monoclinic HfO2 (space group P21/c), interstitial Co | DFT-r2SCAN (remark: this charge state isn't settled) | QTAIM charge of the Co atom with the defect in the +1 charge state: 0.79 e
amorphous In-Ga oxide (In:Ga = 2:1), hydroxyl's O at interstitial H (charge +1) | LAK on r²SCAN geometries (remark: such values missed their lab check; a learned potential made the glass; some sites include a lasting rearrangement of the glass) | absolute value of C_Q(¹⁷O), averaged over 8 sites: 5.26 MHz | lower end of the range of ¹⁷O C_Q magnitudes across 8 sites: 3.84 MHz | largest absolute ¹⁷O quadrupole coupling constant C_Q among 8 sites: 7.21 MHz | standard deviation (1σ) of the magnitude of the ¹⁷O quadrupolar coupling constant C_Q over 8 sites: 1.04 MHz | size of the quadrupole coupling C_Q of ¹⁷O (mean over the 3 sites where it's bonded to 3 In): 4.96 MHz | absolute value of C_Q(¹⁷O), averaged over the 3 sites with 1 In + 2 Ga coordination: 5.00 MHz
Ga-Nb co-doped m-ZrO2 (P21/c), 3.12 cat% Ga and 3.12 cat% Nb, zero pressure, one Zr30GaNbO64 SQS | DFT-PBEsol | orientationally averaged static dielectric constant, clamped cell: 21.1 | lowest principal clamped static permittivity ε^S: 17.3 | intermediate principal static dielectric constant at constant strain: 22.0 | highest principal component of the static clamped-strain permittivity: 24.0
gas-phase dissociation InH2(tBu) → InH2 + tBu | B2GP-PLYP-D3(BJ)//ωB97X-D3(BJ) (remark: not checked against measurements) | bond dissociation energy (BDE) at 0 K: 2.24 eV
one Na atom on free-standing monolayer h-BN with a single B vacancy, at 2% biaxial tension, where it lands | r²SCAN+rVV10 (remark: this method missed its lab check) | absolute out-of-plane displacement from the sheet mid-plane: 1.77 Å
amorphous oxide with a metal composition of In:Ga:Zn = 3:1:2, In atom (bonded to 6 O; 3.23 Å from the defect) at an O vacancy (charge +2; the missing O was bonded to 1 In and 2 Zn; nearest metals Zn at 2.2 Å, In at 2.6 Å, Zn at 2.9 Å, Zn at 3.2 Å and In at 3.2 Å) | DFT-r2SCAN (remark: not checked against measurements; a learned potential made the glass; without the cell's charged background, about 0.2 eV higher per unit of positive charge; with the core hole its sign may differ) | initial-state ΔBE(In 1s) vs. the In mean in the defect-free film: 0.38 eV | initial-state indium 1s core-electron binding energy minus that of the same atom without the defect: 0.33 eV
Al (space group Fm-3m), O-S pair, with O interstitial and S substituting off-center for Al,, 108-site supercell, O–S distance 4.99 Å, no shared host neighbors, O coordinated by 4 Al and S by 5 Al | RPBE on rescaled r²SCAN geometries (remark: not checked against measurements; takes r2SCAN's k-mesh correction, which is too large for this functional; may include binding to the vacancy beside S; may not be converged with the k-mesh) | Eb (positive if bound): 0.079 eV
amorphous InGaO_x (In/Ga = 3/1), In atom (neighbours O at 2.12, 2.12, 2.14, 2.16, 2.29 and 2.36 Å; nearest metal Ga at 3.05 Å; 3.98 Å from the defect) at an O vacancy (charge +2; the missing O was bonded to 2 In and 2 Ga; nearest metals In at 2.2 Å, Ga at 2.4 Å, In at 2.5 Å, Ga at 2.6 Å and Ga at 3.4 Å) | LAK on r²SCAN geometries (remark: such values missed their lab check, which had only other elements; a learned potential made the glass; includes a lasting rearrangement of the glass) | C_Q(¹¹⁵In): -163 MHz | quadrupole asymmetry parameter η: 0.88
SiH3CH2CHCH2(ads) → CH2CHCH2(ads) + SiH3(ads) on RhSi(011) with Si termination, MnP structure type, axes b < a < c | RPBE//rev-vdW-DF2 (remark: it probably has a faster way to split) | intrinsic activation energy of the surface step, from the adsorbed reactant: 1.80 eV | transition-state energy referenced to the vapor-phase reactant: 1.70 eV
bare TiN(100), surface Ti atom (bonded to 5 N, and to Sn of the adsorbate; 0.1 Å below the adsorbate-free surface's top heavy atom) beside reacted Sn(NMe2)4 (split into C6H18N3Sn (on Ti) and C2H6N (on Ti)), coverage 0.86 per nm² | RPBE ΔSCF on r²SCAN+rVV10 geometries (remark: its lab check passed, but had no case like this; its calibration, in a metal, may not carry over; other products may be lower) | binding energy Eb of the titanium 2p3/2 level with respect to the Fermi energy after calibration to one experimental line: 454.69 eV
the reaction Mo((CH3)3CN)2(N(CH3)2)* → Mo((CH3)3CN)2* + N(CH3)2* on Si-terminated tetragonal MoSi2(112) | optB88-vdW//rev-vdW-DF2 (remark: the same calculation in rev-vdW-DF2 missed its lab check; the barrier may be too low, as DFT didn't follow the whole path) | intrinsic activation energy of the surface step, from the adsorbed reactant: 0.37 eV
iron atom replacing molybdenum in a free-standing 2H-MoSe2 monolayer | r²SCAN+rVV10 + spin-orbit coupling (remark: such values missed their lab check) | (+2/+1) level relative to the valence band maximum: -0.62 eV | (+2/+1) level's depth below the conduction band minimum: 2.08 eV | absolute (+2/+1) transition level (vacuum level = 0): -6.10 eV | (+1/0) level relative to the valence band maximum: 0.18 eV | (+1/0) level's depth below the conduction band minimum: 1.28 eV | absolute (+1/0) transition level (vacuum level = 0): -5.30 eV
2H-WSe2 (space group P63/mmc), Ta on W's site, 2H polytype, at the measured lattice, charge -1, atom: Se with 2 W at 2.53 Å and 1 Ta at 2.56 Å, 2.6 Å from the defect | HSE06 ΔSCF on r²SCAN geometries (remark: such values missed their lab check, which had only other elements) | Se 3d core-level shift (CLS) referenced to the ideal bulk crystal: -0.62 eV
Nb substituting for Hf in a Ti3AlC(001)/monoclinic HfO2(001)/Ti3AlC(001) stack, 2.2 Å from the electrode's outermost atomic layer at interface 1, bonded to 6 O, 7.5×10¹³ cm⁻² | DFT-r2SCAN (remark: one site in one model) | number of electrons transferred from the defect to the electrode (Bader): -0.56 | nearest-neighbour distance of the Nb atom (Nb–O): 1.91 Å | Bader charge of the Nb atom: 1.23 e
reaction Rh(Me-amd)(CO)2(g) + 2 NH3(g) → Rh(s) + 4 HCN(g) + 2 CO(g) + 11/2 H2(g), Me-amd: N,N'-dimethylacetamidinate | optB88-vdW//rev-vdW-DF2 (remark: this method missed its lab check, putting depositions too far uphill) | reaction energy (electronic): 8.80 eV | reaction free energy at 200 °C with each gas at 1 bar: 1.85 eV | reaction free energy at 300 °C with each gas at 1 bar: 0.71 eV | reaction free energy at 400 °C with each gas at 1 bar: -0.44 eV
amorphous SiO2, reaction Si-O + H2S → Si-SH + H-O of one molecule with one Si-O bond, at one 1.64 Å bond picked for a low transition state, with the attacked Si bonded to 4 O, and the leaving O to 2 Si at an angle of 128° to the bond, at the transition state | r²SCAN+rVV10 (remark: a learned potential made the glass) | Bader atomic charge Q of the attacked silicon centre: 3.15 e | Bader charge q(O) of the leaving atom: -1.54 e | Bader charge q of the S from the incoming molecule: -0.48 e | Bader charge of the transferred hydrogen: 0.55 e